First-principles data

Task: estimate the rev-vdW-DF2 result for the band of the scissor of NH2 bonded to Si (3 modes per cell) at the reacting site after the step N-H* + HfBr4 → N-HfBr3* + HBr on β-Si3N4(0001) with 6.0 NH2 and 6.0 NH per nm² (1.5 nm² cell) (remark: not checked against measurements; the product may have lower forms).
Answer: infrared intensity (per cell, field normal to the surface) 43 km/mol

Task: estimate the HSE06 result for interstitial O atom in the vicinity of the a-Al₂O₃/a-InGaZnO₄ interface (on the a-Al₂O₃ side, 5.0 Å from interface 2, bonds: 1 O at charge +2, 3 Al at charge -2) (remark: one site in one model; a metastable level; not converged with the cell's size; its depth differs with its charge; this method missed its lab check).
Answer: transition level above valence band of amorphous Al2O3 (-1/-2) 1.55 eV and transition level below conduction band of amorphous Al2O3 (-1/-2) 3.89 eV